K4P2Pt (R-3m, No. 166), Sr on the K site (SrK) (6-fold site), substitution level 1/16 by DFT-PBEsol (remark: doubtful: a missing or small moment may come from starting with too little spin, or none) → near-Fermi-level density of states (DOS, window half-width ≈ 0.4 eV) 0.625 states/eV per atom
Mg3HfZr12 (P4/mmm), neutral Zr vacancy (site 2 of 5), 32-atom cell by OFR2 → near-Fermi-level density of states (DOS, window half-width ≈ 0.4 eV) 1.144 states/eV per atom